First-principles data

| formula | symmetry | system | method | remark | result |
|---|---|---|---|---|---|
| Ir<sub>4</sub>YB<sub>4</sub> | P4<sub>2</sub>/n | r2SCAN-optimized geometry | r²SCAN + Boltzmann transport with a constant relaxation time | this method missed its lab check on Hall coefficients for a constant mean free path; so anisotropic that a polycrystal's value can lie far from the mean | weak-field ordinary Hall coefficient at 295 K with the magnetic field along the a axis 5.42 ×10⁻¹⁰ m³/C; low-field ordinary Hall coefficient R<sub>H</sub> at 295 K for B ∥ c 3.68 ×10⁻¹⁰ m³/C; 295 K ordinary Hall coeff. (low field, avg. over directions, − for electrons, + for holes) 4.84 ×10⁻¹⁰ m³/C |
| PdCaSi | P2<sub>1</sub>/c | relaxed using the r2SCAN functional, b the shortest axis and c the longest | LAK + Boltzmann transport with a constant mean free path | the same calculation in r2SCAN missed its lab check; a component's sign depends on the scattering that is assumed | 295 K ordinary Hall coeff. (low field, avg. over directions, − for electrons, + for holes) 1.53 ×10⁻¹⁰ m³/C |